Computed values

crystal  method  remark  result
orthorhombic Ba2ZnBi2(110) with an orthorhombic NiGe(101) overlayer  r2SCAN+rVV10  this method failed a lab check: work of separation  interface separation energy 1.29 J/m²
R-3 MgTiO3(10-14) on F-43m InP(110)  r2SCAN+rVV10 with HSE06 band edges  -  VBM of MgTiO3 relative to InP -3.28 eV; CBM of MgTiO3 relative to InP 0.609 eV
F-43m BeS(110) on Pa-3 PtP2(110)  r2SCAN+rVV10  -  interface separation energy 0.902 J/m²; minimum interfacial distance 2.12 Å; interface dipole potential -0.163 eV
hexagonal Be(0001)/rock-salt MgO(100) contact  r2SCAN+rVV10 with HSE06 band edges  this method failed a lab check: a barrier's change between two metals on one substrate  Ec − EF at the interface 4.31 eV; EF − Ev at the interface 2.38 eV
orthorhombic YF3(010) with an orthorhombic Pd2B(010) overlayer, coincidence cell 2  r2SCAN+rVV10  this method failed a lab check: work of separation  interface separation energy 0.429 J/m²
cubic K2Pt(110) with a cubic AgCl(100) overlayer, coincidence cell 3  r2SCAN+rVV10  -  interface separation energy 0.840 J/m²; minimum interfacial distance 2.64 Å; interface dipole potential 1.57 eV
Fm-3m Ar(110) on C2/c LuNbO4(010)  r2SCAN+rVV10 with HSE06 band edges  -  VBM of Ar relative to LuNbO4 -2.43 eV; CBM of Ar relative to LuNbO4 2.78 eV
In0.3125Ga0.6875As/In0.0625Al0.9375As0.1875P0.8125 on GaAs(001)  HSE06+SOC  -  CBM of In0.0625Al0.9375As0.1875P0.8125 relative to In0.3125Ga0.6875As 0.121 eV; VBM of In0.3125Ga0.6875As relative to In0.0625Al0.9375As0.1875P0.8125 0.904 eV; calculated Eg(In0.3125Ga0.6875As) 0.878 eV; calculated Eg(In0.0625Al0.9375As0.1875P0.8125) 1.90 eV
Ir on CdTe(110)  r2SCAN with HSE06 band edges  this method failed a lab check: a barrier's change between two contacts on one III–V crystal; this method failed a lab check: a barrier's change between two nitrides or other such compounds on Si or Ge  Ec − EF at the interface 0.0163 eV; EF − Ev at the interface 1.23 eV
trigonal CdAs2O6(10-12) with a body-centered tetragonal In(110) overlayer  r2SCAN+rVV10  -  minimum interfacial distance 2.18 Å; interface dipole potential -1.29 eV
Cmc21 Zn2PN3(100) on R-3m KDyS2(10-14)  r2SCAN+rVV10 with HSE06 band edges  4f levels left out  VBM of Zn2PN3 relative to KDyS2 0.145 eV; CBM of Zn2PN3 relative to KDyS2 1.20 eV
GaAs0.6875P0.1875Sb0.125/SiGe (Ge content 87.5%) heterojunction, coherently strained to (110)-oriented Ge  HSE06+SOC  -  VBM of GaAs0.6875P0.1875Sb0.125 relative to Si0.125Ge0.875 -0.378 eV; calculated Eg(GaAs0.6875P0.1875Sb0.125) 1.25 eV; calculated Eg(Si0.125Ge0.875) 0.767 eV
P63/mmc Ti2InN(0001) on Fm-3m Cu(111)  r2SCAN+rVV10  -  interface separation energy 4.29 J/m²; minimum interfacial distance 2.42 Å; work function of Ti2InN minus that of Cu -0.101 eV
cubic Pd3Sn(100)/tetragonal Ba2SnO4(001) contact  r2SCAN+rVV10 with HSE06 band edges  this method failed a lab check: a barrier's change between two metals on one substrate  Ec − EF at the interface 2.05 eV; EF − Ev at the interface 2.37 eV
Pmc21 AlGaN2(100) [wurtzite (11-20)] on P21/c TaON(100)  r2SCAN+rVV10 with HSE06 band edges  -  VBM of AlGaN2 relative to TaON -0.683 eV; CBM of AlGaN2 relative to TaON 0.629 eV
cubic ZnSe(110)/orthorhombic CaZrO3(010), coincidence cell 4  r2SCAN+rVV10 with HSE06 band edges  -  VBM of ZnSe relative to CaZrO3 2.52 eV; CBM of ZnSe relative to CaZrO3 -0.775 eV
monolayer MoS2 stacked on monolayer In2Se3-tet  HSE06 with r2SCAN's spin-orbit shift  -  calculated Eg(In2Se3-tet) 1.50 eV; calculated Eg(MoS2) 2.07 eV
K(110)/tetragonal zirconia-type HfO2(101) interface  r2SCAN+rVV10  -  film–substrate separation 2.38 Å
ε-GaSe(0001)/cubic CeO2(111)  r2SCAN+rVV10 with HSE06 band edges  -  VBM of GaSe relative to CeO2 1.31 eV; CBM of GaSe relative to CeO2 -0.386 eV
F-43m AlAs(110) on P63/mmc K3P(10-10)  r2SCAN+rVV10 with HSE06 band edges  -  VBM of AlAs relative to K3P -0.811 eV; CBM of AlAs relative to K3P 0.296 eV
orthorhombic ScAlN2(010) [wurtzite (10-10)]/ferroelectric orthorhombic HfO2(100)  r2SCAN+rVV10 with HSE06 band edges  -  VBM of ScAlN2 relative to HfO2 2.05 eV; CBM of ScAlN2 relative to HfO2 0.215 eV
cubic Fe(100) with a cubic TiW(100) [bcc (100)] overlayer  r2SCAN+rVV10  -  interface separation energy 3.77 J/m²; minimum interfacial distance 2.27 Å; work function of TiW minus that of Fe -0.0318 eV
P63/mmc MoS2(0001) on Fm-3m Be2C(111)  r2SCAN+rVV10 with HSE06 band edges  -  VBM of MoS2 relative to Be2C -0.547 eV; CBM of MoS2 relative to Be2C -1.01 eV
Pnma CaTiO3(010) on P42/nmc ZrO2(100)  r2SCAN+rVV10  -  interface separation energy 1.87 J/m²; minimum interfacial distance 1.88 Å; interface dipole potential 1.07 eV